Computed values

sulvanite-type copper vanadium telluride (#215), Zn$_\text{Cu}$, 1 in every 12 substituted by PBEsol+DMFT -> largest long-lived d-shell local moment in the paramagnetic state 0.824 Bohr magnetons, largest instantaneous d-shell magnetic moment 2.021 Bohr magnetons
cubic RhNi$_3$ (#221) by DFT-PBEsol -> elastic constant C$_{12}$ 191.6 GPa, elastic constant C$_{44}$ 147.5 GPa, maximum atom-resolved spin moment 0.676 Bohr magnetons, Poisson's ratio from the Hill-averaged bulk and shear moduli 0.304, polycrystalline longitudinal sound velocity 6.050 km/s, polycrystalline transverse sound velocity 3.210 km/s